InScCs2Br6 (space group Fm-3m, cubic) | G0W0 with spin-orbit coupling | calculated band gap: 4.10 eV
FeAl3 (iron trialuminide) (space group P4_2/mnm, tetragonal), compare: mixture | LDA against the same mixture | energy in LDA above the mixture of its competing phases: -27 meV per atom
CrW2B6 (space group Cmcm, orthorhombic) | r2SCAN meta-GGA | volume: 9.1 Å³/atom
NbVSe4 (space group P2/m) | r2SCAN meta-GGA | largest atomic moment: 1.52 μB | magnetisation: 0.00 T | size of the spin polarisation at Fermi level: 0.0 % | lead of parallel spins over the best other order: -5 meV per magnetic atom